First-principles data

compound	symmetry	system	functional	remark	result
rhodium aluminide	Pm-3m, #221	vacancy-mediated migration of Re, at a Rh lattice site with a paired Rh vacancy, rich limits bounded by the pure elements or by spontaneously forming vacancies, no competing compounds included	PBEsol on r2SCAN geometries	the same calculation in r2SCAN missed its lab check; diffusion in real samples may be far faster	activation energy of diffusion with equilibrium vacancies, Rh-rich 6.44 eV; activation energy of diffusion with equilibrium vacancies, Al-rich 4.50 eV
V2AlC	P63/mmc	Rh migration by the vacancy mechanism, on Al's site, paired with a vacancy of Al	optB86b-vdW on r2SCAN geometries	the same calculation in r2SCAN missed its lab check; diffusion in real samples may be far faster	Q with thermal equilibrium vacancies (relative to bulk Al) 3.87 eV
RuTi	Pm-3m	K migration by the vacancy mechanism, on Ru's site, paired with a vacancy of Ru, rich limits set by the pure elements or spontaneous vacancies, ignoring other compounds	r2SCAN	this method missed its lab check; diffusion in real samples may be far faster	activation energy of diffusion with equilibrium vacancies, Ru-rich 6.42 eV; activation energy of diffusion with equilibrium vacancies, Ti-rich 4.73 eV
elemental tantalum	Im-3m, #229	vacancy-mediated migration of Hf, on the Ta sublattice, in a pair with one Ta vacancy	PBEsol on r2SCAN geometries	the same calculation in r2SCAN missed its lab check on differences between solutes	diffusion activation energy at the equilibrium vacancy concentration 3.69 eV; extrinsic diffusion activation energy (fixed vacancy concentration) 0.41 eV
dititanium nitride	P42/mnm, #136	vacancy-mediated migration of Re, at a Ti lattice site with a paired Ti vacancy, rich limits bounded by the pure elements or by spontaneously forming vacancies, no competing compounds included	optB86b-vdW on r2SCAN geometries	the same calculation in r2SCAN missed its lab check; diffusion in real samples may be far faster	activation energy of diffusion with equilibrium vacancies, Ti-rich 7.09 eV; activation energy of diffusion with equilibrium vacancies, N-rich 4.91 eV
titanium disilicide	Fddd, #70	vacancy-mediated migration of Co, starting from an Co_Si–V_Si pair, whose minimum-energy arrangement puts Co on the Ti sublattice, a < b < c, rich limits fixed by elemental chemical potentials or vanishing vacancy formation energy, ignoring other compounds	r2SCAN	this method missed its lab check; an upper bound; diffusion in real samples may be far faster	activation energy of diffusion with equilibrium vacancies, Ti-rich 2.13 eV; activation energy of diffusion with equilibrium vacancies, Si-rich 2.92 eV
tantalum(III) nitride	P-62m, #189	vacancy-mediated migration of In, at a Ta lattice site with a paired Ta vacancy, rich limits bounded by the pure elements or by spontaneously forming vacancies, no competing compounds included	PBEsol on r2SCAN geometries	the same calculation in r2SCAN missed its lab check; may not be converged with the cell's size; diffusion in real samples may be far faster	activation energy of diffusion with equilibrium vacancies, Ta-rich 7.83 eV; activation energy of diffusion with equilibrium vacancies, N-rich 5.14 eV
titanium	P63/mmc, #194	vacancy-mediated migration of Ca, on the Ti sublattice, in a pair with one Ti vacancy	RPBE on r2SCAN geometries	the same calculation in r2SCAN missed its lab check on differences between solutes; a structure wasn't relaxed in its final electronic state	diffusion activation energy at the equilibrium vacancy concentration 2.35 eV; extrinsic diffusion activation energy (fixed vacancy concentration) 0.26 eV
ScAl	Pm-3m	Mg migration by the vacancy mechanism, on Al's site, paired with a vacancy of Al, rich limits set by the pure elements or spontaneous vacancies, ignoring other compounds	PBEsol on r2SCAN geometries	the same calculation in r2SCAN missed its lab check; the whole cell distorts, so it may depend on the cell's size; an upper bound; diffusion in real samples may be far faster	activation energy of diffusion with equilibrium vacancies, Sc-rich 3.31 eV; activation energy of diffusion with equilibrium vacancies, Al-rich 4.24 eV
titanium trialuminide	I4/mmm, #139	vacancy-mediated migration of Be, at an Al lattice site with a paired Al vacancy, rich limits bounded by the pure elements or by spontaneously forming vacancies, no competing compounds included	PBEsol on r2SCAN geometries	the same calculation in r2SCAN missed its lab check; diffusion in real samples may be far faster	activation energy of diffusion with equilibrium vacancies, Ti-rich 3.05 eV; activation energy of diffusion with equilibrium vacancies, Al-rich 3.59 eV
TiTaN2	I41/amd	Mn migration by the vacancy mechanism, an ordered alloy, on N's site, paired with a vacancy of N	RPBE on r2SCAN geometries	the same calculation in r2SCAN missed its lab check; a lower path may be missing; diffusion in real samples may be far faster	equilibrium-vacancy diffusion activation energy with the chemical potential set by N2 2.98 eV
iridium(IV) oxide	P42/mnm, #136	vacancy-mediated migration of Mg, at an Ir lattice site with a paired Ir vacancy, rich limits bounded by the pure elements or by spontaneously forming vacancies, no competing compounds included	r2SCAN	this method missed its lab check; a structure wasn't relaxed in its final electronic state; diffusion in real samples may be far faster	activation energy of diffusion with equilibrium vacancies, Ir-rich 8.92 eV; activation energy of diffusion with equilibrium vacancies, O-rich 6.07 eV
rhodium monosilicide	Pnma, #62	vacancy-mediated migration of Ge, at a Si lattice site with a paired Si vacancy, cell axes ordered b < a < c, rich limits bounded by the pure elements or by spontaneously forming vacancies, no competing compounds included	optB86b-vdW on r2SCAN geometries	the same calculation in r2SCAN missed its lab check; diffusion in real samples may be far faster	activation energy of diffusion with equilibrium vacancies, Rh-rich 2.43 eV; activation energy of diffusion with equilibrium vacancies, Si-rich 4.00 eV
nickel disilicide	Fm-3m, #225	vacancy-mediated migration of Y, at a Ni lattice site with a paired Ni vacancy, rich limits bounded by the pure elements or by spontaneously forming vacancies, no competing compounds included	RPBE on r2SCAN geometries	the same calculation in r2SCAN missed its lab check; diffusion in real samples may be far faster	activation energy of diffusion with equilibrium vacancies, Ni-rich 2.76 eV; activation energy of diffusion with equilibrium vacancies, Si-rich 1.83 eV
Mo2C	Pbcn	Re migration by the vacancy mechanism, on Mo's site, paired with a vacancy of Mo, axes a < c < b, rich limits set by the pure elements or spontaneous vacancies, ignoring other compounds	PBEsol on r2SCAN geometries	the same calculation in r2SCAN missed its lab check; diffusion in real samples may be far faster	activation energy of diffusion with equilibrium vacancies, Mo-rich 5.60 eV; activation energy of diffusion with equilibrium vacancies, C-rich 5.30 eV
W	Im-3m	K migration by the vacancy mechanism, on W's site, paired with a vacancy of W	r2SCAN	this method missed its lab check on differences between solutes	diffusion activation energy at the equilibrium vacancy concentration 4.72 eV; extrinsic diffusion activation energy (fixed vacancy concentration) 1.11 eV
ruthenium monoaluminide	Pm-3m, #221	vacancy-mediated migration of Ta, Ta_Ru + V_Ru start, lowest-energy pair with Ta on the Al site, rich limits from the elemental phases or spontaneous vacancy formation, competing phases ignored	optB86b-vdW on r2SCAN geometries	the same calculation in r2SCAN missed its lab check; an upper bound; diffusion in real samples may be far faster	activation energy of diffusion with equilibrium vacancies, Ru-rich 3.70 eV; activation energy of diffusion with equilibrium vacancies, Al-rich 2.44 eV
tungsten silicide	I4/mmm, #139	vacancy-mediated migration of Hf, at a W lattice site with a paired W vacancy, rich limits bounded by the pure elements or by spontaneously forming vacancies, no competing compounds included	RPBE on r2SCAN geometries	the same calculation in r2SCAN missed its lab check; may not be converged with the cell's size; an upper bound; diffusion in real samples may be far faster	activation energy of diffusion with equilibrium vacancies, W-rich 9.19 eV; activation energy of diffusion with equilibrium vacancies, Si-rich 8.28 eV
hafnium(IV) carbide	Fm-3m, #225	vacancy-mediated migration of Co, at a Hf lattice site with a paired Hf vacancy, rich limits bounded by the pure elements or by spontaneously forming vacancies, no competing compounds included	r2SCAN	this method missed its lab check; a lower path may be missing; diffusion in real samples may be far faster	activation energy of diffusion with equilibrium vacancies, Hf-rich 10.91 eV; activation energy of diffusion with equilibrium vacancies, C-rich 9.47 eV